With r²SCAN+rVV10, we obtain for the reaction Si-O + HF → Si-F + H-O of one molecule with one Si-O bond in methylated silica glass (SiCOH) with three Si atoms for every two methyl groups (simulation cell Si27C18O45H54) (scission of one 1.64 Å bond chosen for its low-lying transition state, with 3 O and 1 C around the attacked silicon and 2 Si subtending 127° at the leaving oxygen) (remark: the glass is a bond-switching model) a zero-point correction to the energy of the molecule beside the bond before it reacts (relative to the free gas and the empty glass) of 0.07 eV, a zero-point correction to the transition-state energy (relative to the free gas and the empty glass) of 0.01 eV and a zero-point correction to the reaction energy (from the free gas and the empty glass) of 0.10 eV.

Calculations on the reaction Ti-O + NH3 → Ti-NH2 + H-O of one molecule with one Ti-O bond in TiO2 with an amorphous structure (scission of a representative 1.82 Å bond, with 5 O around the attacked titanium and 2 Ti subtending 146° at the leaving oxygen) with r²SCAN+rVV10 (remark: a learned potential made the glass; other bonds change too) yield a zero-point correction to the energy of the molecule beside the bond before it reacts (relative to the free gas and the empty glass) of 0.19 eV.

Calculations on the reaction Si-H + H2 → Si-H + H2 of one molecule with one Si-H bond in a-SiC:H with 42 at.% H (modeled as Si40C44H60) (for one representative 1.48 Å bond, attacked Si with Si–H 1.48 Å and Si–C 1.85, 1.87 and 1.89 Å, leaving H bonded to 1 Si) with r²SCAN+rVV10 (remark: the glass is a bond-switching model) yield a zero-point correction to the energy of the molecule beside the bond before it reacts (relative to the free gas and the empty glass) of 0.06 eV.

With r²SCAN+rVV10, we obtain for the reaction Si-O + NH3 → Si-NH2 + H-O of one molecule with one Si-O bond in organosilicate glass (SiCOH) with 25% of the bridging O atoms replaced by CH2 (Si32C16O48H32 supercell) (scission of a representative 1.62 Å bond, with 4 O around the attacked silicon and 2 Si subtending 136° at the leaving oxygen) (remark: the glass is a bond-switching model) a zero-point correction to the energy of the molecule beside the bond before it reacts (relative to the free gas and the empty glass) of 0.11 eV, a zero-point correction to the transition-state energy (relative to the free gas and the empty glass) of -0.02 eV and a zero-point correction to the reaction energy (from the free gas and the empty glass) of 0.09 eV.